Computed values

DFT (r2SCAN) gives MgBaAsF in P4/nmm, tetragonal a volume of 23.2 Å³/atom. r2SCAN+D3(BJ) predicts that AuAsTe in Cm, monoclinic has a formation energy of 0.00 eV/atom. DFT (PBEsol) predicts that In2GaAs2P in Cm has a volume of 25.3 Å³/atom. PBEsol+DMFT gives PbTi2O2 in I4/mmm, tetragonal a calculated band gap of 0.00 eV.